{"formula": "Ir2MnTi", "sg": "#123", "xc": "r2SCAN", "elastic stiffness constant C11 [GPa]": 332, "elastic stiffness constant C12 [GPa]": 148, "elastic stiffness constant C13 [GPa]": 206, "elastic stiffness constant C33 [GPa]": 340, "elastic stiffness constant C44 [GPa]": 139, "elastic stiffness constant C66 [GPa]": 169}
{"formula": "(C8H14N2)Cl2", "sg": "P-1", "xc": "r2SCAN+rVV10", "elastic stiffness constant C11 [GPa]": 22.2, "elastic stiffness constant C12 [GPa]": 8.1, "elastic stiffness constant C13 [GPa]": 13.8, "elastic stiffness constant C22 [GPa]": 26.6, "elastic stiffness constant C23 [GPa]": 17.2, "elastic stiffness constant C33 [GPa]": 47.4}
{"formula": "Fe3OF5", "sg": "#12", "xc": "r2SCAN+U", "elastic stiffness constant C44 [GPa]": 34.3, "elastic stiffness constant C55 [GPa]": 62.7, "elastic stiffness constant C66 [GPa]": 33.9, "elastic stiffness constant C15 [GPa]": -9.2, "elastic stiffness constant C25 [GPa]": 33.7, "elastic stiffness constant C35 [GPa]": -9.4}
{"formula": "C7H9AgF4O4S2", "sg": "#2", "xc": "r2SCAN+rVV10", "elastic stiffness constant C24 [GPa]": 0.1, "elastic stiffness constant C25 [GPa]": -3.5, "elastic stiffness constant C26 [GPa]": 0.8, "elastic stiffness constant C34 [GPa]": 0.4, "elastic stiffness constant C35 [GPa]": 0.8, "elastic stiffness constant C36 [GPa]": 0.4}